Q: What does PBEsol+SOC give for SmBi2O4Cl (space group P4/mmm)?
A: The average DOS within approximately ±0.2 eV of the Fermi level is 0.784 states/eV per atom, the maximum local spin moment is 4.931 μ_B and the maximum absolute m_orb over all atomic sites is 1.713 μ_B.

Q: What does GW (G0W0@r2SCAN) give for Rb2SbF5 (space group Cmcm, no. 63)?
A: The theoretical energy gap is 7.86 eV.

Q: What does HSE03 give for Hf2S (space group P63/mmc, no. 194) (+2.4% uniaxial deformation along [11-20])?
A: The average DOS within approximately ±0.2 eV of the Fermi level is 0.340 states/eV per atom, the strain energy per atom is 6.195 meV/atom and the uniaxial stress σ (positive in tension) is 3.997 GPa.

Task: estimate the rVV10 result for SnGeBi2Te5 (space group R3m) (+1.6% uniaxial strain along [1-100]).
Answer: lowest optical phonon frequency at Γ (imaginary shown as negative) 21.78 cm-1